Computed values

r²SCAN predicts that RhNiGe2 (Pmc21) has a Ni 3d PDOS per atom integrated over occupied states of 8.9, a normalized first moment of the occupied Ni 3d projected density of states about EF of -2.26 eV, a Rh 4d PDOS per atom integrated over occupied states of 8.4, a normalized first moment of the occupied Rh 4d projected density of states about EF of -2.93 eV, a Ge 4s PDOS per atom integrated over occupied states of 1.4 and a normalized first moment of the occupied Ge 4s projected density of states about EF of -9.05 eV.
r2SCAN+U predicts that SnCr2TlO8 (C2/m) has a saturation magnetic polarisation Js of 0.060 T and a spin polarization at the Fermi level of 100 %.
r²SCAN gives AgCa3 (Pnma) a distance between the nearest calcium and silver atoms of 3.04 Å.
r²SCAN predicts that Fe2TaTi (P4/mmm) has a total magnetic moment per atom of 0.3 μB/atom.
r2SCAN+rVV10 predicts that UMgCl6 (C2/m) has a saturation magnetic polarisation Js of 0.11 T.
r²SCAN gives HgGeF6 (R-3) a mean atomic volume of 13 Å3/atom.
r2SCAN+U gives orthorhombic lithium manganese dioxide a spacing between the uppermost valence band and the next one of like spin of 0.45 eV.
r²SCAN gives Ni4DySi (Cmmm) a second-order elastic constant C44 of 63.5 GPa, a second-order elastic constant C55 of 93.1 GPa and a second-order elastic constant C66 of 66.7 GPa.